DFT results

With r2SCAN meta-GGA, we obtain for a Ga atom (bonded to 4 O; to 5 O without the defect; 3.07 Å from the defect) at interstitial H (charge -1; as H on metal; nearest metals In at 1.7 Å, In at 2.1 Å, Zn at 2.9 Å, Ga at 3.0 Å and In at 3.1 Å) in amorphous phase of In-Ga-Zn-O with 4:2:3 cation stoichiometry (remark: not checked against measurements; a learned potential made the glass; usually not the lowest form at this charge; without the cell's charged background, about 0.2 eV higher per unit of positive charge; with the core hole its sign may differ) an initial-state ΔBE(Ga 1s) vs. the Ga mean in the defect-free film of -0.01 eV and an initial-state gallium 1s core-electron binding energy minus that of the same atom without the defect of -0.01 eV.
Calculations on a Ga atom (bonded to 5 O; 3.30 Å from the defect) at interstitial H (charge -1; as a hydroxyl; nearest metals Zn at 2.5 Å, Ga at 2.6 Å, In at 2.8 Å, In at 2.9 Å and In at 3.0 Å) in amorphous In-Ga-Zn oxide (In:Ga:Zn = 2:3:1) with r2SCAN meta-GGA (remark: not checked against measurements; a learned potential made the glass; metals trap two of the electrons, and in HSE06 such forms are almost never as stable as charge +1; includes a lasting rearrangement of the glass; without the cell's charged background, about 0.2 eV higher per unit of positive charge; with the core hole its sign may differ) yield an initial-state ΔBE(Ga 1s) vs. the Ga mean in the defect-free film of 0.28 eV and an initial-state gallium 1s core-electron binding energy minus that of the same atom without the defect of 0.04 eV.
With r2SCAN meta-GGA, we obtain for a Ga atom (bonded to 5 O; 3.91 Å from the defect) at an O vacancy holding two H (charge +2; as one H on metal and a hydroxyl; the missing O was bonded to 2 In, 1 Ga and 1 Zn; nearest metals Ga at 1.7 Å, In at 2.2 Å, Zn at 2.6 Å, In at 2.7 Å and Ga at 3.7 Å) in amorphous phase of In-Ga-Zn-O with 1:3:2 cation stoichiometry (remark: not checked against measurements; a learned potential made the glass; without the cell's charged background, about 0.2 eV higher per unit of positive charge; with the core hole its sign may differ) an initial-state ΔBE(Ga 1s) vs. the Ga mean in the defect-free film of -0.46 eV and an initial-state gallium 1s core-electron binding energy minus that of the same atom without the defect of 0.07 eV.
Calculations on a Ga atom (bonded to 4 O; 3.60 Å from the defect) at an O vacancy holding one H (charge -1; as H on metal; the missing O was bonded to 2 In and 2 Ga; nearest metals Ga at 1.8 Å, Ga at 2.3 Å, In at 2.5 Å, Zn at 3.4 Å and In at 3.5 Å) in melt-quenched amorphous InGaZnO4 (quench rate 270 K/ps) with r2SCAN meta-GGA (remark: not checked against measurements; a learned potential made the glass; the structure isn't a minimum in HSE06; it may ionize in a larger cell; metals trap two of the electrons, and in HSE06 such forms are almost never as stable as charge +1; includes a lasting rearrangement of the glass; without the cell's charged background, about 0.2 eV higher per unit of positive charge; with the core hole its sign may differ) yield an initial-state ΔBE(Ga 1s) vs. the Ga mean in the defect-free film of -0.09 eV and an initial-state gallium 1s core-electron binding energy minus that of the same atom without the defect of -0.25 eV.
Calculations on a Ga atom (bonded to 4 O; 3.18 Å from the defect) at interstitial H (charge -1; as H on metal; nearest metals In at 1.8 Å, In at 1.9 Å, Ga at 2.8 Å, Ga at 3.2 Å and In at 3.5 Å) in amorphous In-Ga-O with In:Ga = 3:1 with r2SCAN meta-GGA (remark: not checked against measurements; a learned potential made the glass; usually not the lowest form at this charge; without the cell's charged background, about 0.2 eV higher per unit of positive charge; with the core hole its sign may differ) yield an initial-state ΔBE(Ga 1s) vs. the Ga mean in the defect-free film of -0.32 eV and an initial-state gallium 1s core-electron binding energy minus that of the same atom without the defect of -0.08 eV.
Calculations on a Ga atom (neighbours O at 1.79, 1.86, 1.86 and 1.90 Å; nearest metal In at 3.11 Å) in amorphous phase of In-Ga-Zn-O with 1:2:1 cation stoichiometry (undefected host, quenched structure no. 1) with r2SCAN meta-GGA (remark: not checked against measurements; a learned potential made the glass) yield an initial-state ΔBE(Ga 1s) vs. the Ga mean in the defect-free film of 0.00 eV.
Calculations on a Ga atom (bonded to 4 O; 2.81 Å from the defect) at an O vacancy holding two H (charge 0; as two H on metals; the missing O was bonded to 3 Ga; nearest metals Ga at 1.6 Å, Ga at 2.0 Å, Ga at 2.1 Å, Ga at 3.5 Å and Ga at 3.5 Å) in amorphous Ga-Zn-O with Ga:Zn = 5:1 with r2SCAN meta-GGA (remark: not checked against measurements; a learned potential made the glass; with the core hole its sign may differ) yield an initial-state ΔBE(Ga 1s) vs. the Ga mean in the defect-free film of -0.92 eV and an initial-state gallium 1s core-electron binding energy minus that of the same atom without the defect of 0.03 eV.
Calculations on a Ga atom (neighbours O at 1.89, 1.91, 2.02, 2.03, 2.10 and 2.23 Å; nearest metal Ga at 2.99 Å; 2.65 Å from the defect) at interstitial H (charge +1; as a hydroxyl; nearest metals Ga at 2.5 Å, Ga at 2.6 Å, Ga at 2.6 Å, In at 2.8 Å and In at 2.9 Å) in amorphous In-Ga-O with In:Ga = 2:1 with r2SCAN meta-GGA (remark: not checked against measurements; a learned potential made the glass; without the cell's charged background, about 0.2 eV higher per unit of positive charge; with the core hole its sign may differ) yield an initial-state ΔBE(Ga 1s) vs. the Ga mean in the defect-free film of 0.28 eV and an initial-state gallium 1s core-electron binding energy minus that of the same atom without the defect of 0.27 eV.